[PBEsol] pyrite-type palladium pernitride, substitutional Sn on the Pd site, substitution level 1/16 (remark: doubtful: it includes the strain energy of another functional's geometry): energy of substitution = 0.5 eV
[PBEsol] Mg3ZnPt6Si2 (R3m) (remark: doubtful: the cell and its end members may not have kept one structure): mixing energy relative to Mg₂Pt₃Si and Zn₂Pt₃Si in the R3̄m structure = -7.498 meV per atom
[HISS] InLa₃Ge (Fmmm, #69): electronic density of states near the Fermi level (within about 0.4 eV) = 0.602 states/eV per atom
[AM05] Ga₃ZnPt₄Y₂ (C222, #21), substitutional Ge on the Ga site (8-fold site), substitution level 1/9: electronic density of states near the Fermi level (within about 0.4 eV) = 0.486 states/eV per atom
[r2SCAN+SOC] Zr2ZnN (P63/mmc): electronic density of states near the Fermi level (within about 0.4 eV) = 0.442 states/eV per atom
[MS0] IrTaO₄(100) surface (C2/m, #12), 17.8-Å-thick slab: ionization energy = 6.3 eV
[vdW-DF-C09] scheelite SrWO4 (I41/a), (101) surface, 4.9 Å film: ionization energy = 6.7 eV
[RS-DDH] Mo2SSe3 (Pmm2), Fe substituting for Mo (site 3 of 4), 1 in 8: net spin magnetic moment per cell = 2 Bohr magnetons, largest on-site spin moment = 2.889 Bohr magnetons